Calculated properties

[PBE0-D3(BJ)/SMD//B3LYP-D4] the aqueous cleavage of the Si-N bond of Si(NH2)2(OH)-NHSiH3 (a cluster model of silicon nitride) by acid hydrolysis with H3O⁺, 4 further explicit waters, etchant at 1 mol/L, associative path (remark: this method missed its lab check; in ωB97M-V/SMD it lies below a neighboring minimum, so is no barrier from that side): ΔG of TS2 vs. separated reactants (H transfer, 25 °C) = -19.7 kJ/mol, Gibbs energy ΔG of transition state 3 (involving 2 hydrogen transfers) at 25 °C referenced to the reactants at infinite separation = -19.3 kJ/mol
[PBE0-D3(BJ)/SMD//B3LYP-D4] NH3-facilitated splitting of the Si–N linkage of Si(NH2)(OH)2-NHSiH3 (a molecular model of silicon nitride) by water in aqueous media, 3 additional explicit water molecules, 1 M etchant, associative mechanism (remark: this method missed its lab check; in ωB97M-V/SMD it lies below a neighboring minimum, so is no barrier from that side): ΔG of TS2 vs. separated reactants (H transfer, 25 °C) = 9.9 kJ/mol, free-energy difference at 25 °C (fifth transition state, with Si–N cleavage, minus separated reactants) = 19.6 kJ/mol
[r2SCAN-D4/SMD//B3LYP-D4] solution-phase oxidation of the Si-Si linkage of Si(OH)3-Si(SiH3)2GeH3 (a molecular cluster representing SiGe) by CH3C(O)OOH in water, multistep oxidation in 1 M etchant with 3 extra explicit solvent waters (remark: this method missed its lab check; in ωB97M-V/SMD it lies below a neighboring minimum, so is no barrier from that side): ΔG of TS2 vs. separated reactants (H transfer, 25 °C) = 35.0 kJ/mol
[DLPNO-CCSD(T)/CBS//B3LYP-D4 plus ωB97M-V/SMD solvation] OH⁻-induced rupture of the Si–Si bond in the model silicon cluster SiH3-SiH3 in water, 2 additional explicit water molecules, 1 M etchant, associative mechanism (remark: this method missed its lab check; in ωB97M-V/SMD it lies below a neighboring minimum, so is no barrier from that side): G_rel of the second TS (Si–Si bond rupture, 25 °C, zero at the isolated reactants) = 30.1 kJ/mol
[LC-ωPBE-D3(BJ)/SMD//B3LYP-D4] the aqueous cleavage of the Ge-O bond of GeH(SiH3)2-OH (a cluster model of SiGe) by HF with H3O⁺, 3 further explicit waters, etchant at 1 mol/L, its parts already together, associative path (remark: this method missed its lab check; no saddle was found, so a constrained structure stands in for it): relative free energy of TS2 at 25 °C (Ge-O cleavage, separated reactants taken as zero) = 14.7 kJ/mol
[ωB97M-V/SMD//B3LYP-D4] F⁻-containing aqueous H2O2 oxidation of Si(OH)2F-CH2SiH3 at its Si-C bond (cluster model of SiC or SiCO), 3 extra explicit H2O, preassociated etchant at 1 mol/L, multistep oxidation (remark: this method missed its lab check; probably too high, as this functional overestimates saddles with a long O-O bond): ΔG(TS2) relative to separated reactants at 25 °C, C–O forms, Si–C breaks, O–O breaks and H transfers = 141.5 kJ/mol
[ωB97M-V/SMD//B3LYP-D4] aqueous cleavage of the Hf-N bond of Hf(NH2)3-NHHf(NH2)3 (a cluster model of a nitrogen-rich nitride of Hf) by HF2⁻, plus 3 explicit H2O, etchant conc. 1 M, route beginning with attachment of the incoming group to the metal (remark: this method missed its lab check; includes the metal's uptake of water; the metal may hold too few waters; forms with a further bridge, which can be much lower, were left out): ΔG of TS2 vs. separated reactants (H transfer, 25 °C) = -381.1 kJ/mol, G(TS3, Hf-F forming) − G(separated reactants) at 25 °C = -361.8 kJ/mol
[ωB97M-V/SMD//B3LYP-D4] scission of the boron–oxygen bond of BF2-OSi(OH)3, a cluster model of borosilicate glass, by HF plus HCl in water, 3 additional explicit water molecules, 1 M preassociated etchant, associative pathway (remark: this method missed its lab check; in ωB97M-V/SMD it lies below a neighboring minimum, so is no barrier from that side): ΔG of TS2 vs. separated reactants (H transfer, 25 °C) = -31.1 kJ/mol